First-principles data

| formula | case | method | remark | initial-state O 1s core-level shift (CLS) from the mean O binding energy in the defect-free film [eV] | initial-state O 1s core-level binding energy shift relative to the same atom in the defect-free structure [eV] |
|---|---|---|---|---|---|
| amorphous In-Ga-Zn oxide (In:Ga:Zn = 1:1:4) | O atom (bonded to 1 In, 1 Ga and 1 Zn; 2.91 Å from the defect) at an O vacancy holding two H (charge +2; as one H on metal and a hydroxyl; the missing O was bonded to 1 In and 3 Zn; nearest metals Zn at 1.9 Å, Zn at 2.0 Å, Zn at 2.4 Å, In at 2.6 Å and Ga at 3.1 Å) | r²SCAN | not checked against measurements; a learned potential made the glass; without the cell's charged background, about 0.2 eV higher per unit of positive charge; with the core hole its sign may differ | 0.81 | 0.43 |
| amorphous InGaZnO_x (In/Ga/Zn molar ratio 4/2/3) | O atom (bonded to 1 In, 1 Ga and 1 Zn; 3.70 Å from the defect) at an O vacancy (charge +2; the missing O was bonded to 2 In and 2 Zn; nearest metals Zn at 2.3 Å, In at 2.5 Å, Zn at 2.6 Å, In at 3.1 Å and In at 3.3 Å) | r²SCAN | not checked against measurements; a learned potential made the glass; without the cell's charged background, about 0.2 eV higher per unit of positive charge; with the core hole its sign may differ | -0.24 | 0.15 |
| amorphous Ga-Zn oxide (Ga:Zn = 5:1) | O atom (bonded to 2 Ga; 3.75 Å from the defect) at interstitial H (charge +1; as a hydroxyl; nearest metals Ga at 2.5 Å, Zn at 2.6 Å, Ga at 2.8 Å, Ga at 3.4 Å and Zn at 3.5 Å) | r²SCAN | not checked against measurements; a learned potential made the glass; includes a lasting rearrangement of the glass; without the cell's charged background, about 0.2 eV higher per unit of positive charge; with the core hole its sign may differ | -0.69 | -0.03 |
| InGaZnO4 with an amorphous structure | O atom (bonded to 1 In, 2 Ga and 1 Zn; 3.64 Å from the defect) at interstitial H (charge -1; as a hydroxyl; nearest metals Ga at 2.5 Å, In at 2.7 Å, In at 2.9 Å, In at 2.9 Å and Zn at 3.0 Å) | r²SCAN | not checked against measurements; a learned potential made the glass; it may ionize in a larger cell; metals trap two of the electrons, and in HSE06 such forms are almost never as stable as charge +1; includes a lasting rearrangement of the glass; without the cell's charged background, about 0.2 eV higher per unit of positive charge; with the core hole its sign may differ | 0.72 | 0.44 |
| amorphous In-Ga-Zn oxide (In:Ga:Zn = 3:1:2) | O atom (bonded to 2 In and 1 Zn; 3.97 Å from the defect) at interstitial H (charge +1; as a hydroxyl; nearest metals Zn at 2.5 Å, In at 2.7 Å, Ga at 2.8 Å, Ga at 3.0 Å and In at 3.1 Å) | r²SCAN | not checked against measurements; a learned potential made the glass; the structure isn't a minimum in HSE06; without the cell's charged background, about 0.2 eV higher per unit of positive charge; with the core hole its sign may differ | 0.26 | 0.15 |
| amorphous In-Ga-Zn oxide (In:Ga:Zn = 2:1:3) | O atom (bonded to 1 In, 1 Ga and 1 Zn; 2.91 Å from the defect) at an O vacancy (charge 0; the missing O was bonded to 2 In, 1 Ga and 1 Zn; nearest metals In at 1.9 Å, In at 2.2 Å, Ga at 2.4 Å, Zn at 3.0 Å and Zn at 3.4 Å) | r²SCAN | not checked against measurements; a learned potential made the glass; includes a lasting rearrangement of the glass; with the core hole its sign may differ | 0.18 | 0.02 |
| amorphous Ga2O3 | O atom (bonded to 3 Ga; 2.48 Å from the defect) at an O vacancy (charge +2; the missing O was bonded to 2 Ga; nearest metals Ga at 2.4 Å, Ga at 2.7 Å, Ga at 3.0 Å, Ga at 3.3 Å and Ga at 3.5 Å) | r²SCAN | not checked against measurements; a learned potential made the glass; without the cell's charged background, about 0.2 eV higher per unit of positive charge; with the core hole its sign may differ | 0.77 | 0.73 |
| amorphous InGaZnO_x (In/Ga/Zn molar ratio 2/1/1) | O atom (bonded to 1 In and 2 Ga; 2.72 Å from the defect) at an O vacancy holding one H (charge -1; as H on metal; the missing O was bonded to 3 In and 1 Zn; nearest metals Ga at 1.6 Å, In at 1.7 Å, In at 2.4 Å, Zn at 3.0 Å and In at 3.6 Å) | r²SCAN | not checked against measurements; a learned potential made the glass; metals trap two of the electrons, and in HSE06 such forms are almost never as stable as charge +1; without the cell's charged background, about 0.2 eV higher per unit of positive charge; with the core hole its sign may differ | -0.08 | 0.03 |
| amorphous InGaZnO_x (In/Ga/Zn molar ratio 5/1/3) | O atom (bonded to 1 Ga and 2 Zn; 2.67 Å from the defect) at an O vacancy holding two H (charge 0; as two H on metals; the missing O was bonded to 2 In and 1 Zn; nearest metals In at 2.1 Å, In at 2.1 Å, Zn at 2.2 Å, In at 3.2 Å and Zn at 3.2 Å) | r²SCAN | not checked against measurements; a learned potential made the glass; with the core hole its sign may differ | 0.39 | -0.29 |
| amorphous Ga-Zn oxide (Ga:Zn = 1:1) | O atom (bonded to 4 Zn; 2.77 Å from the defect) at interstitial H (charge +1; as a hydroxyl; nearest metals Ga at 2.3 Å, Zn at 2.3 Å, Ga at 2.4 Å, Ga at 2.6 Å and Zn at 2.8 Å) | r²SCAN | not checked against measurements; a learned potential made the glass; without the cell's charged background, about 0.2 eV higher per unit of positive charge; with the core hole its sign may differ | 0.18 | 0.06 |
| amorphous InGaZnO_x (In/Ga/Zn molar ratio 2/2/1) | O atom (of a hydroxyl; neighbours Zn at 1.98 Å (which has 4 O), In at 2.16 Å (5 O); H at 0.983 Å; 0.98 Å from the defect) at interstitial H (charge -1; as a hydroxyl; nearest metals In at 2.5 Å, Zn at 2.5 Å, In at 2.9 Å, Zn at 3.0 Å and In at 3.2 Å) | r²SCAN | not checked against measurements; a learned potential made the glass; metals trap two of the electrons, and in HSE06 such forms are almost never as stable as charge +1; includes a lasting rearrangement of the glass; without the cell's charged background, about 0.2 eV higher per unit of positive charge; with the core hole its sign may differ | 0.16 | -0.13 |
| amorphous InGaZnO_x (In/Ga/Zn molar ratio 10/1/1) | O atom (bonded to 3 In; 2.62 Å from the defect) at an O vacancy holding one H (charge +1; as H on metal; the missing O was bonded to 4 In; nearest metals In at 2.1 Å, In at 2.2 Å, In at 2.3 Å, In at 2.6 Å and In at 3.5 Å) | r²SCAN | not checked against measurements; a learned potential made the glass; without the cell's charged background, about 0.2 eV higher per unit of positive charge; with the core hole its sign may differ | -0.31 | -0.31 |